First-principles data

Formula	Symmetry	System	Theory	Result
ordered In0.875Al0.125As	F-43m, no. 216	Al-site Si (Si_Al), in the growth that favours it most	r²SCAN+rVV10 with HSE06 band edges	formation energy at the VBM for charge state +1 -0.13 eV; formation energy at the VBM for charge state 0 0.56 eV
T-La2CuO4	I4/mmm	(103) surface, ending in half a plane of O over O and La	DFT-r2SCAN	unoccupied surface-state position below the conduction band edge 0.43 eV; azimuthally averaged tensile surface stress -0.1 N/m